Zn-Ta co-doped wurtzite AlN with 8.33% Zn and 4.17% Ta on the cation sites (fully relaxed, single Al42Zn4Ta2N48 SQS, single domain) was studied in HSE (remark: not checked against measurements), where its piezoelectric constant e33 equals 1.60 C/m², its piezoelectric constant e31 equals -0.57 C/m², its piezoelectric constant e15 equals -0.30 C/m² and its piezoelectric modulus e31,f of a laterally clamped film equals -1.11 C/m². Within r²SCAN+rVV10, Ca-Nb co-doped wurtzite GaN with 33.3% Ca and 16.7% Nb on the cation sites (fully relaxed, single Ga24Ca16Nb8N48 SQS, single domain) (remark: not checked against measurements; functionals disagree widely) is found to have a piezoelectric constant e33 of 1.24 C/m². cation-deficient wurtzite Al0.67Sc0.33N with 2.08% of cation sites vacant to compensate Ti on 6.25% of cation sites (fully relaxed, single Al28Sc16Ti3N48 SQS, single domain) was studied in r²SCAN (remark: not checked against measurements), where its piezoelectric constant e33 equals 2.89 C/m², its piezoelectric constant e31 equals -0.73 C/m², its piezoelectric constant e15 equals -0.13 C/m² and its piezoelectric modulus e31,f of a laterally clamped film equals -2.94 C/m². Within r²SCAN+rVV10, Mg-Ge co-doped wurtzite GaN with 12.5% Mg and 12.5% Ge on the cation sites (fully relaxed, single Ga36Mg6Ge6N48 SQS, single domain) (remark: not checked against measurements) is found to have a piezoelectric constant e33 of 0.86 C/m², a piezoelectric constant e31 of -0.44 C/m², a piezoelectric constant e15 of -0.31 C/m² and a piezoelectric modulus e31,f of a laterally clamped film of -0.67 C/m². Mg-Si co-doped wurtzite GaN with 16.7% Mg and 16.7% Si on the cation sites ((0001) film, +2% biaxial strain, one Ga32Mg8Si8N48 SQS, single-domain) was studied in LDA (remark: not checked against measurements), where its piezoelectric constant e33 equals 1.28 C/m², its piezoelectric constant e31 equals -0.31 C/m², its piezoelectric constant e15 equals -0.21 C/m² and its piezoelectric modulus e31,f of a laterally clamped film equals -0.69 C/m². Mg-Hf co-doped wurtzite AlN with 8.33% Mg and 8.33% Hf on the cation sites ((0001) film, +2% biaxial strain, one Al40Mg4Hf4N48 SQS, single-domain) was studied in r²SCAN (remark: not checked against measurements), where its piezoelectric constant e33 equals 2.37 C/m², its piezoelectric constant e31 equals -0.54 C/m², its piezoelectric constant e15 equals -0.15 C/m² and its piezoelectric modulus e31,f of a laterally clamped film equals -1.60 C/m². Within r²SCAN, Mg-Ti co-doped wurtzite AlN with 16.7% Mg and 16.7% Ti on the cation sites (fully relaxed, single Al32Mg8Ti8N48 SQS, single domain) (remark: not checked against measurements) is found to have a piezoelectric constant e33 of 1.82 C/m², a piezoelectric constant e31 of -0.56 C/m², a piezoelectric constant e15 of -0.21 C/m² and a piezoelectric modulus e31,f of a laterally clamped film of -1.39 C/m². wurtzite AlN with Ca on 4.17% of the cation sites and Si on 4.17% of the cation sites (stress-free, one quasi-random Al44Ca2Si2N48 cell, single domain) was studied in r²SCAN (remark: not checked against measurements), where its piezoelectric constant e33 equals 1.44 C/m², its piezoelectric constant e31 equals -0.56 C/m², its piezoelectric constant e15 equals -0.33 C/m² and its piezoelectric modulus e31,f of a laterally clamped film equals -0.99 C/m². polar orthorhombic (Pca21) ZrO2 with Sn on 3.12% of the cation sites and uncompensated vacancies on 1.56% of the O sites (stress-free, one quasi-random Zr31SnO63 cell, single domain, axis 1 the long one and 3 along the polarization as counted from fluorite) was studied in r²SCAN+rVV10 (remark: not checked against measurements), where its piezoelectric constant e33 equals -1.50 C/m², its piezoelectric constant e31 equals -1.73 C/m², its piezoelectric constant e32 equals -2.04 C/m², its piezoelectric constant e15 equals -0.28 C/m² and its piezoelectric constant e24 equals 0.73 C/m². Within r²SCAN+rVV10, polar orthorhombic (Pca21) Hf0.5Zr0.5O2 with La on 6.25% of the cation sites and Ta on 6.25% of the cation sites ((001) film at -2% biaxial strain, one quasi-random Hf14Zr14La2Ta2O64 cell, single domain, axis 1 the long one and 3 along the polarization as counted from fluorite) (remark: not checked against measurements) is found to have a piezoelectric constant e33 of -1.09 C/m², a piezoelectric constant e31 of -0.98 C/m², a piezoelectric constant e32 of -1.55 C/m², a piezoelectric constant e15 of -0.03 C/m² and a piezoelectric constant e24 of 0.91 C/m². Within GGA-PBEsol, wurtzite GaN with Sc on 33.3% of the cation sites, with the dopants filling whole columns along c (stress-free, Ga32Sc16N48 cell, single domain) (remark: not checked against measurements) is found to have a piezoelectric constant e33 of 1.56 C/m², a piezoelectric constant e31 of -0.50 C/m², a piezoelectric constant e15 of -0.27 C/m² and a piezoelectric modulus e31,f of a laterally clamped film of -1.27 C/m². Within r²SCAN, polar orthorhombic (Pca21) Hf0.5Zr0.5O2 with Ti on 6.25% of the cation sites ((111) film, -2% biaxial strain, Hf15Zr15Ti2O64 SQS cell, single domain, axis 1 = long axis, axis 3 ∥ P (fluorite reference)) (remark: not checked against measurements) is found to have a piezoelectric constant e33 of -1.79 C/m², a piezoelectric constant e31 of -1.80 C/m², a piezoelectric constant e32 of -1.93 C/m², a piezoelectric constant e15 of -0.31 C/m² and a piezoelectric constant e24 of 0.78 C/m². Within r²SCAN, w-GaN (coherently strained (0001) film, -1% biaxial, one polarization domain) (remark: not checked against measurements) is found to have a piezoelectric constant e33 of 0.62 C/m², a piezoelectric constant e31 of -0.51 C/m², a piezoelectric constant e15 of -0.34 C/m² and a piezoelectric modulus e31,f of a laterally clamped film of -0.66 C/m². Be-Si co-doped wurtzite GaN with 25% Be and 25% Si on the cation sites (fully relaxed, single Ga24Be12Si12N48 SQS, single domain) was studied in HSE (remark: not checked against measurements), where its piezoelectric constant e33 equals 0.53 C/m², its piezoelectric constant e31 equals -0.20 C/m², its piezoelectric constant e15 equals -0.14 C/m² and its piezoelectric modulus e31,f of a laterally clamped film equals -0.32 C/m². wz-Al0.67Sc0.33N with a cation-site B concentration of 16.7% ((0001) film, -3% biaxial strain, one Al24Sc16B8N48 SQS, single-domain) was studied in LDA (remark: not checked against measurements), where its piezoelectric constant e33 equals 1.72 C/m², its piezoelectric constant e31 equals -0.82 C/m², its piezoelectric constant e15 equals -0.41 C/m² and its piezoelectric modulus e31,f of a laterally clamped film equals -1.77 C/m². wz-GaN with a cation-site In concentration of 8.33% ((0001) film, +1% biaxial strain, one Ga44In4N48 SQS, single-domain) was studied in GGA-PBEsol (remark: not checked against measurements), where its piezoelectric constant e33 equals 0.91 C/m², its piezoelectric constant e31 equals -0.35 C/m², its piezoelectric constant e15 equals -0.25 C/m² and its piezoelectric modulus e31,f of a laterally clamped film equals -0.59 C/m².